1. rhombohedral NiCu (R-3m), (10-11) slab, 8.5 Å film: r²SCAN net magnetization 0.4 Bohr magnetons per atom
2. CoPt2 (I4/mmm), (110) surface, 5.7 Å film: GAM net magnetization 1.0 Bohr magnetons per atom
3. cubic TaMn2Si (Fm-3m): r²SCAN net magnetization 0.2 Bohr magnetons per atom
4. PdNi3 (R-3m), (10-10) surface, 3.7 Å film: GGA-PBEsol net magnetization 0.7 Bohr magnetons per atom